First-principles data

monoclinic Rb2OsBr4F2 (C2/m, #12)
functional: r2SCAN+rVV10
hole effective mass along [010]: 1.4 m0
mh* (∥ c): 1.7 m0

Ba3PtO4 (I4/mmm)
functional: r2SCAN
valence-band hole effective mass within the ab plane: 3.5 m0
mh* (∥ c): 12 m0